Computed values

HSE06 + one-dimensional multiphonon theory gives Ga_i in hexagonal gallium mononitride (net spin moment: 1 μB for charge +2, 0 μB for charge +1) (remark: one vibration describes it poorly; near or past the s-wave limit, so it only shows fast capture; such values missed their lab check badly, and real capture can be far faster) an electron capture cross section by direct multiphonon emission at 300 K for the defect in charge state +2 of 1.4e-12 cm², an electron capture cross section by direct multiphonon emission at 150 K for the defect in charge state +2 of 2.7e-12 cm², an electron capture cross section by direct multiphonon emission at 450 K for the defect in charge state +2 of 9.9e-13 cm², a direct multiphonon electron capture coefficient at 300 K for the defect in charge state +2 of 3.6e-05 cm³/s and an E_a of the electron capture cross section around 300 K, defect initially in charge state +2 of -0.02 eV.
r2SCAN + one-dimensional multiphonon theory with HSE06 coupling gives Zr_Hf-V_O in m-hafnium(IV) oxide (O site, CN = 3 (Hf), d_avg = 2.08 Å, M = 0 μB (q = +2), 1 μB (q = +1)) (remark: other routes probably dominate; such values missed their lab check badly, and real capture can be far faster) an electron capture cross section by direct multiphonon emission at 300 K for the defect in charge state +2 of 2.9e-16 cm².
r2SCAN + one-dimensional multiphonon theory with HSE06 coupling predicts that C_i in 2H-aluminium nitride (total spin moment of 2 μB in the 0 charge state and 1 μB in the -1 charge state, with a metastable structure in the 0 charge state) (remark: the spin is unsure; depends on where the coupling is taken; such values missed their lab check badly, and real capture can be far faster) has an electron capture cross section by direct multiphonon emission at 300 K for the defect in charge state 0 of 3.5e-17 cm².
HISS + one-dimensional multiphonon theory with HSE06 coupling predicts that Cu_Ga in beta-gallium sesquioxide (Ga site, CN = 6 (O), d_avg = 2.00 Å, M = 3 μB (q = +1), 2 μB (q = 0)) (remark: the host also self-traps holes; near or past the s-wave limit, so it only shows fast capture; such values missed their lab check badly, and real capture can be far faster) has a hole capture cross section by direct multiphonon emission at 300 K for the defect in charge state 0 of 1.1e-14 cm².
HSE06 + one-dimensional multiphonon theory gives Os_Ga in indium gallium zinc oxide [P2/m] (ordered cation arrangement, net magnetization 2 μB (q = +3), 1 μB (q = +2)) (remark: the carrier changes its orbital on the way; other routes probably dominate; the repulsion is overstated; such values missed their lab check badly, and real capture can be far faster) a hole capture cross section by direct multiphonon emission at 300 K for the defect in charge state +2 of 1.5e-22 cm², a hole capture cross section by direct multiphonon emission at 150 K for the defect in charge state +2 of 2.7e-24 cm², a hole capture cross section by direct multiphonon emission at 450 K for the defect in charge state +2 of 9.3e-22 cm², a hole trapping coefficient at 300 K via direct multiphonon emission, trap charge state +2 prior to capture of 1.2e-15 cm³/s and a thermal activation energy of σ_p near 300 K, hole capture by the defect in charge state +2 of 0.13 eV.
r2SCAN + one-dimensional multiphonon theory with HSE06 coupling gives H_i in quartz (silicon(IV) oxide) [P3221] (net spin moment: 0 μB for charge +1, 1 μB for charge 0) (remark: a lower electronic state was found; one charge is never the lowest (negative U); one vibration describes it poorly; from an extrapolated curve; other routes probably dominate; such values missed their lab check badly, and real capture can be far faster) an electron capture cross section by direct multiphonon emission at 300 K for the defect in charge state +1 of 1.9e-19 cm².
DD-r2SCAN + one-dimensional multiphonon theory with HSE06 coupling predicts that Ta_i in 4H-carborundum [P63mc] (net spin moment: 0 μB for charge +3, 1 μB for charge +2) (remark: the repulsion is overstated; such values missed their lab check badly, and real capture can be far faster) has a hole capture cross section by direct multiphonon emission at 300 K for the defect in charge state +2 of 3.7e-23 cm².
DD-r2SCAN + one-dimensional multiphonon theory with HSE06 coupling gives Pd_Si in diamond cubic elemental silicon (net spin moment: 1 μB for charge +1, 0 μB for charge 0) (remark: the spin is unsure; the carrier changes its orbital on the way; from an extrapolated curve; such values missed their lab check badly, and real capture can be far faster) a hole capture cross section by direct multiphonon emission at 300 K for the defect in charge state 0 of 1.7e-15 cm².
DD-r2SCAN + one-dimensional multiphonon theory with HSE06 coupling gives Ir_i in beta-trisilicon tetranitride [P63/m] (total spin moment of 1 μB in the -2 charge state and 0 μB in the -3 charge state, with a metastable structure in the -3 charge state) (remark: one charge is never the lowest (negative U); the repulsion is overstated; such values missed their lab check badly, and real capture can be far faster) an electron capture cross section by direct multiphonon emission at 300 K for the defect in charge state -2 of 1e-23 cm².
HSE06 + one-dimensional multiphonon theory predicts that Cu_Hf in ordered Hf0.5Zr0.5O2 [Pc] (total spin moment of 3 μB in the +2 charge state and 4 μB in the +1 charge state, with a metastable structure in the +1 charge state) (remark: the same atoms are lower as another defect; one charge is never the lowest (negative U); the host also self-traps holes; such values missed their lab check badly, and real capture can be far faster) has a hole capture cross section by direct multiphonon emission at 300 K for the defect in charge state +1 of 1.9e-17 cm², a hole capture cross section by direct multiphonon emission at 150 K for the defect in charge state +1 of 6.3e-18 cm², a hole capture cross section by direct multiphonon emission at 450 K for the defect in charge state +1 of 2.9e-17 cm², a hole trapping coefficient at 300 K via direct multiphonon emission, trap charge state +1 prior to capture of 1.4e-10 cm³/s and a thermal activation energy of σ_p near 300 K, hole capture by the defect in charge state +1 of 0.03 eV.
HSE06 + one-dimensional multiphonon theory predicts that Cr_Al in sapphire (aluminum(III) oxide) (net spin moment: 2 μB for charge +1, 3 μB for charge 0) (remark: such values missed their lab check badly, and real capture can be far faster) has a hole capture cross section by direct multiphonon emission at 300 K for the defect in charge state 0 of 1.3e-16 cm², a hole capture cross section by direct multiphonon emission at 150 K for the defect in charge state 0 of 1.8e-16 cm², a hole capture cross section by direct multiphonon emission at 450 K for the defect in charge state 0 of 1.1e-16 cm², a hole trapping coefficient at 300 K via direct multiphonon emission, trap charge state 0 prior to capture of 1.1e-09 cm³/s and a thermal activation energy of σ_p near 300 K, hole capture by the defect in charge state 0 of -0.01 eV.
HSE06 + one-dimensional multiphonon theory predicts that a vacancy of O in monoclinic ZrO2 [P21/c] (on the O site with 3 Zr neighbours at a mean 2.09 Å, net spin 1 μB at charge +1 and 0 μB at charge 0, in a metastable form at charge 0) (remark: other routes probably dominate; such values missed their lab check badly, and real capture can be far faster) has an electron capture cross section by direct multiphonon emission at 300 K for the defect in charge state +1 of 7e-15 cm², an electron capture cross section by direct multiphonon emission at 150 K for the defect in charge state +1 of 1.2e-14 cm², an electron capture cross section by direct multiphonon emission at 450 K for the defect in charge state +1 of 5.1e-15 cm², a direct multiphonon electron capture coefficient at 300 K for the defect in charge state +1 of 4.7e-08 cm³/s and an E_a of the electron capture cross section around 300 K, defect initially in charge state +1 of -0.02 eV.